Calculated properties

Crystal & Space group & System & Functional & Result \\
\hline
D019 Ir$_{3}$W & - & In$_{Ir}$, 1 in 18 & r2SCAN+SOC & D(E) averaged from about 0.4 eV below to about 0.4 eV above E$_{F}$ 0.590 states/eV per atom \\
intermetallic HfZrAu$_{10}$Ag$_{4}$ & Cmmm & - & r2SCAN & D(E) averaged from about 0.4 eV below to about 0.4 eV above E$_{F}$ 0.338 states/eV per atom \\
In$_{2}$La$_{6}$NO & Fm$\bar{3}$m & neutral C$_{i}$, 40-atom cell & rSCAN & D(E) averaged from about 0.4 eV below to about 0.4 eV above E$_{F}$ 0.517 states/eV per atom \\
palladium silver antimonide Pd$_{3}$Ag$_{2}$Sb & P2/m & - & MS0 & D(E) averaged from about 0.4 eV below to about 0.4 eV above E$_{F}$ 0.374 states/eV per atom \\
intermetallic MgHfNi$_{4}$ & F$\bar{4}$3m & neutral H$_{i}$, 24-atom cell & HISS & D(E) averaged from about 0.4 eV below to about 0.4 eV above E$_{F}$ 0.422 states/eV per atom \\
triiron aluminide (Fe$_{3}$Al) & Fm$\bar{3}$m & Be$_{Fe}$ (next to 4 Al and 4 Fe), 1 in 24 & LDA & D(E) averaged from about 0.4 eV below to about 0.4 eV above E$_{F}$ 1.112 states/eV per atom; spin polarization P close to the Fermi level -5.33 %; total magnetic moment per cell 40.34 μ_B; highest spin magnetic moment among all atomic sites 2.199 μ_B \\
vanadium ruthenium silicide VRu$_{3}$Si$_{2}$ & P4/mmm & neutral Ru$_{Si}$, 24-atom cell & PBEsol & D(E) averaged from about 0.4 eV below to about 0.4 eV above E$_{F}$ 0.664 states/eV per atom; spin polarization P close to the Fermi level 2.34 %; total magnetic moment per cell 0.609 μ_B; highest spin magnetic moment among all atomic sites 0.145 μ_B \\
Mg4Sc5Al & P4/mmm & - & PBEsol & D(E) averaged from about 0.4 eV below to about 0.4 eV above E$_{F}$ 0.972 states/eV per atom \\